Simulation summary

| Crystal | Symmetry | Method | Net magnetic moment [μB per atom] |
|---|---|---|---|
| Sr4Ni2Ti2O11 | I4/mmm | DFT (r2SCAN) | 0.00 |
| hexagonal ScIr3B4 (scandium iridium boride) | P63/m, hexagonal | DFT (r2SCAN) | 0.00 |
| Mo5GeB2H | I4/mcm | DFT (r2SCAN) | 0.00 |
| rhombohedral CsLaPo2 | R3m, rhombohedral | HSEsol | 0.00 |
| NaFeO3 | Pmc21 | hybrid DFT (HSE06) | 0.00 |
| monoclinic Mn3CN | C2/m, monoclinic | DFT (r2SCAN) | 0.00 |
| hexagonal perovskite CsMgCl3 | - | r2SCAN0 | 0.00 |
| W4FeCoB4 | P4/m | DFT (r2SCAN) | 0.00 |
| monoclinic Li2FeO3 (lithium iron oxide) | C2/m, monoclinic | r2SCAN+U | 0.00 |
| LiTaO3 | Pnma | DFT (r2SCAN) | 0.00 |
| rhombohedral LiLaTeF2 | R-3m, rhombohedral | hybrid DFT (HSE06) | 0.00 |
| tetragonal CsPdCrF6 (cesium palladium chromium fluoride) | I-4m2, tetragonal | DFT-PBE | 0.00 |
| monoclinic LiB6C | C2/m, monoclinic | DFT (r2SCAN) | 0.00 |
| orthorhombic Ta2VCAs | Cmcm, orthorhombic | DFT (r2SCAN) | 0.00 |
| trigonal ordered K0.5Li0.5BeAs | P-3m1, trigonal | DFT (r2SCAN) | 0.00 |
| 1T-Sc2CCl2 | P-3m1 | DFT (r2SCAN) | 0.00 |